Simulation summary

With r²SCAN, we obtain for La3Ru2Ga7 in No. 65 an absorption of a small sphere in water (400 to 700 nm) of 13 μm²/μm³ and an absorption of a small sphere in water (700 to 1350 nm) of 5.3 μm²/μm³.

Calculations on NaCaLuH6 in No. 174 with r²SCAN yield a mean electron mass of 1.10 m_e.